Computed values

When Ge_As in La2AsSe (space group Pmmn, orthorhombic) (1 in 8) is calculated with r²SCAN+D3(BJ), the density of states within about 0.4 eV of the Fermi level is 0.368 states/eV per atom.
We ran optB88-vdW on Mg19CdAu12 (space group P312, trigonal) (remark: doubtful) and found that its density of states within about 0.4 eV of the Fermi level is 0.304 states/eV per atom.
We ran DFT-PBEsol on CaLa9Y2 (space group P4/mmm, tetragonal) and found that its density of states within about 0.4 eV of the Fermi level is 1.479 states/eV per atom.
When MgMo2Ni2Rh (space group I4mm, tetragonal) is calculated with MVS, the density of states within about 0.4 eV of the Fermi level is 0.715 states/eV per atom.
When Ge_Si (next to 6 Sc and 3 Zr) in ScZrSi (space group P31m, trigonal) (1 in 18) is calculated with DFT (LDA), the density of states within about 0.4 eV of the Fermi level is 1.107 states/eV per atom.
When Ge_Al in Fe6GaAl (space group P4/mmm, tetragonal) (1 in 4) is calculated with DFT (r2SCAN), the density of states within about 0.4 eV of the Fermi level is 0.442 states/eV per atom, the spin polarisation near the Fermi level is -35.89 %, the net spin moment of the cell is 57.91 μB and the largest spin moment on one atom is 2.593 μB.
We ran hybrid DFT (HSE06) on neutral Ba_Mg in Ba2SrMgO (space group P4/mmm, tetragonal) (30-atom cell) and found that its density of states within about 0.4 eV of the Fermi level is 0.665 states/eV per atom.
When Y2FeZnC (space group P4/mmm, tetragonal) is calculated with WC, the density of states within about 0.4 eV of the Fermi level is 0.507 states/eV per atom.
We ran HSE12 on LaCu6In6 (space group C2/m, monoclinic) and found that its density of states within about 0.4 eV of the Fermi level is 0.206 states/eV per atom.
We ran DFT-PBEsol on Ca4In3 (space group R-3) and found that its density of states within about 0.4 eV of the Fermi level is 0.542 states/eV per atom.
We ran hybrid DFT (HSE06) on Mg substituting for In (site 4 of 5) in In5BN3P3 (space group P3m1) (20% Mg) and found that its density of states within about 0.4 eV of the Fermi level is 0.211 states/eV per atom.
We ran hybrid DFT (HSE06) on Ba3TaNbCrO9 (space group P3m1) and found that its density of states within about 0.4 eV of the Fermi level is 0.079 states/eV per atom, its spin polarisation near the Fermi level is -99.15 % and its largest spin moment on one atom is 2.523 μB.
We ran HISS on Nb5Si3 (space group P63/mcm) and found that its density of states within about 0.4 eV of the Fermi level is 0.460 states/eV per atom.
We ran r²SCAN-L on Ti3Pd3Ge2Si (space group P-62m, hexagonal) (remark: doubtful: the average over energy may be far from the value at the Fermi level itself, and can even change the other way) and found that its density of states within about 0.4 eV of the Fermi level is 0.646 states/eV per atom.
When Si_Pd (site 1 of 2) in D022 NbPd3 (6.67% Si) is calculated with OFR2, the density of states within about 0.4 eV of the Fermi level is 0.564 states/eV per atom.
When neutral H_i in TaW7 (space group P-4m2, tetragonal) (32-atom cell) is calculated with DFT-PBEsol, the density of states within about 0.4 eV of the Fermi level is 0.471 states/eV per atom.